Simulation summary

1. Ti3Ag3S8 (R-3m): DFT-LDA ΔE$_{f}$ -1.00 eV atom⁻¹
2. Ti$_{5}$GeSb$_{2}$ (I4/mcm, #140): r2SCAN+D3(BJ)-ATM (remark: doubtful: it includes the strain energy of another functional's geometry) ΔE$_{f}$ -0.69 eV atom⁻¹
3. ZnSnO3 (Pnc2): GGA-PBEsol ΔE$_{f}$ -1.55 eV atom⁻¹
4. Ge2SnF8 (C2/m): r2SCAN+rVV10 ΔE$_{f}$ -2.44 eV atom⁻¹
5. CuV$_{2}$F$_{12}$ (P$\bar{1}$, #2): rVV10 ΔE$_{f}$ -2.59 eV atom⁻¹
6. Ta2Ru3Al (P4/mmm): r2SCAN+SOC (remark: doubtful: it includes the strain energy of another functional's geometry) ΔE$_{f}$ -0.61 eV atom⁻¹
7. CdSn2I6 (C2/m): r2SCAN+D3(BJ) ΔE$_{f}$ -0.83 eV atom⁻¹
8. CoPt$_{5}$ (Cmmm, #65): GGA-PBEsol ΔE$_{f}$ -0.04 eV atom⁻¹
9. Sc$_{2}$CoAs (Amm2, #38): GGA-PBEsol ΔE$_{f}$ -0.85 eV atom⁻¹
10. Hf$_{2}$PdCu$_{2}$ (P4/mbm, #127): r2SCAN+SOC (remark: doubtful: it includes the strain energy of another functional's geometry) ΔE$_{f}$ -0.33 eV atom⁻¹
11. OsSi$_{2}$ (Cmce, #64): GGA-PBEsol ΔE$_{f}$ -0.50 eV atom⁻¹; vs experiment: formation enthalpy -114.7 kJ/mol
12. SrCaSnO$_{4}$ (Cmcm, #63): GGA-PBEsol ΔE$_{f}$ -2.47 eV atom⁻¹